Formula & Space group & Theory & L* value & CIE a* & Color parameter b* & CIE 1976 a,b chroma \\
\hline
tetragonal Cu3Ag & P4/mmm, No. 123 & r2SCAN meta-GGA & 86 & 3 & 8 & 8 \\
cubic MgIn5S8 & F-43m, No. 216 & r2SCAN meta-GGA & 48 & -2 & -9 & 9 \\
orthorhombic Y6Ir2Ge & Immm, No. 71 & r2SCAN meta-GGA & 77 & -1 & 3 & 3 \\
monoclinic Mg5Rh2Zn5 & C2/m, No. 12 & r2SCAN meta-GGA & 84 & -3 & 6 & 6 \\
monoclinic TiMo3 & P21/m, No. 11 & r2SCAN meta-GGA & 82 & 0.00 & 1 & 1 \\
orthorhombic Ca3LaB24 & Cmmm, No. 65 & r2SCAN meta-GGA & 59 & -4 & -6 & 8 \\
monoclinic Mg2Ag3In & C2/c, No. 15 & r2SCAN meta-GGA & 91 & -1 & 2 & 2 \\
orthorhombic Mg5Au2Bi2 & Cmce, No. 64 & r2SCAN meta-GGA & 87 & -2 & 0.00 & 2 \\
tetragonal ZrZn2Al5 & I4/mmm, No. 139 & r2SCAN meta-GGA & 83 & 6 & -2 & 6 \\
La3Cu3Zn8 & Immm & r2SCAN meta-GGA & 83 & 0.00 & 1 & 1 \\
cubic IrHgIn3 & Pm-3m, No. 221 & r2SCAN meta-GGA & 76 & -2 & -5 & 6 \\
cubic K3Ag & Fm-3m, No. 225 & r2SCAN meta-GGA & 83 & 11 & 12 & 16 \\
hexagonal La3ZnAl3Ge2 & P-62m, No. 189 & r2SCAN meta-GGA & 81 & -1 & -1 & 1 \\
Y4Ir2Cu & R-3m & r2SCAN meta-GGA & 73 & 6 & 6 & 8 \\
tetragonal CaAgIn3 & I4mm, No. 107 & r2SCAN meta-GGA & 83 & 2 & -3 & 4 \\
monoclinic Pd3AuAl2 & P21/m, No. 11 & r2SCAN meta-GGA & 80 & 2 & 8 & 9 \\